| crystal | case | functional | remark | log₁₀ of the Arrhenius prefactor for the surface reaction starting from the adsorbed state, in s⁻¹, at 250 °C | log10 k_fwd (k_fwd in s⁻¹, adsorbed reactant) at 250 °C |
|---|---|---|---|---|---|
| aminated monoclinic HfO2(001), with 3.8 bridging NH2 and 3.8 bridging OH per nm² | reaction N-H* + HfCl4 → N-HfCl3* + HCl, 1.06 nm² cell, gas at 10 Pa | transition-state theory on r2SCAN+rVV10 | this method missed its lab check on sticking probabilities; the slab has a lower form; with estimated vibrations | 12.6 | 0.0 |
| SiO2 (amorphous, dried, strained exposed Si, 1.4 free OH/nm²) | reaction Ru(tmm)(CO)3 → Ru(tmm)(CO)2* + CO (Ru(tmm)(CO)3 = tricarbonyl(trimethylenemethane)ruthenium) at a full inhibitor layer of (dimethylamino)trimethylsilane (bound by SiMe3(NMe2) → SiC3H9* + C2H6N*; 0.7 per nm²), supercell area 1.45 nm², p_gas = 10 Pa | transition-state theory on r2SCAN+rVV10 | not checked against measurements; one patch of a glass that a learned potential made; the slab has a lower form; with estimated vibrations | 12.6 | -2.6 |
| bare Ru(0001) | reaction Hf(NMe2)4 → C8H23HfN4* + H* (by C-H scission; Hf(NMe2)4 = tetrakis(dimethylamido)hafnium) at a full inhibitor layer of octylphosphonic acid (bound by OctPO3H2 → PC8H18O3* + ½ H2; 5.7 per nm²), 1.57 nm² cell, gas at 10 Pa | transition-state theory on r2SCAN+rVV10 | not checked against measurements; a structure isn't fully relaxed; a surface atom is drawn up, over an unknown barrier; from a constrained structure, not a true saddle; with estimated vibrations | 8.6 | -84.8 |
| TiN(111) covered by a complete O layer continuing the N sublattice, with H on one third of the O atoms | reaction O-H* + Ru(PhEt)(Et-chd) → O-Ru(Et-chd)(PhEt·H)* (Ru(PhEt)(Et-chd) = (1-ethyl-1,4-cyclohexadiene)(ethylbenzene)ruthenium), supercell area 0.93 nm², p_gas = 10 Pa | transition-state theory on r2SCAN+rVV10 | this method missed its lab check on sticking probabilities; a higher saddle may lie on the way; a structure isn't fully relaxed; crowded by its periodic images; with estimated vibrations | 10.5 | -3.1 |
| clean Cu(111) | reaction Mo(C6H6)2 → Mo(C6H6)* + C6H6*, supercell area 0.88 nm², p_gas = 10 Pa | transition-state theory on r2SCAN+rVV10 | this method missed its lab check on sticking probabilities; a lower path may exist; crowded by its periodic images; with estimated vibrations | 13.1 | 0.2 |
| bare Mo(110) | reaction InCp → In* + C5H5* (InCp = (cyclopentadienyl)indium) at a full inhibitor layer of butanethiol (bound by BuSH → C4H9S* + ½ H2; 5.9 per nm²), 1.54 nm² cell, gas at 10 Pa | transition-state theory on r2SCAN+rVV10 | not checked against measurements; a higher saddle may lie on the way; from a constrained structure, not a true saddle; other bonds change too; the inhibitors move aside, over an unknown barrier; the top may be a constrained point on the way into the layer; with estimated vibrations | 11.7 | -9.3 |
| amorphous MoO3 with 4.1 OH per nm² (a model of molybdenum's native oxide), carrying the product of Ru(chd)(CO)3 → Ru(chd)(CO)2* + CO | reaction Ru(chd)(CO)2* + H2 → Ru(chd)(CO)(H2)* + CO, supercell area 1.46 nm², p_gas = 10 Pa | transition-state theory on r2SCAN+rVV10 | not checked against measurements; an approximate top, which may be no true saddle; one patch of a glass that a learned potential made; the precursor's own reaction is doubtful; with estimated vibrations | 11.3 | -2.2 |
| disordered RuO2 layer on Ru(0001), with 3.8 OH per nm² (a model of ruthenium's native oxide) | reaction Ru(EtCp)2 → C14H17Ru* + H* (by C-H scission; Ru(EtCp)2 = bis(ethylcyclopentadienyl)ruthenium) at a full inhibitor layer of butylphosphonic acid (bound by BuPO3H2 + OH* → PC4H10O3* + H2O; 3.8 per nm²), supercell area 1.57 nm², p_gas = 10 Pa | transition-state theory on r2SCAN+rVV10 | not checked against measurements; one patch of a glass that a learned potential made; with estimated vibrations | 13.5 | -6.6 |
| clean W(110) | reaction [C7H5O2]* + HfCl4 → Cl* + [C7H5O2]HfCl3* at a full inhibitor layer of benzoic acid (bound by PhCOOH → C7H5O2* + ½ H2; 2.0 per nm²), supercell area 1.48 nm², p_gas = 10 Pa | transition-state theory on r2SCAN+rVV10 | not checked against measurements; a higher saddle may lie on the way; from a constrained structure, not a true saddle; the constraint may raise the top; with estimated vibrations | 13.1 | 7.4 |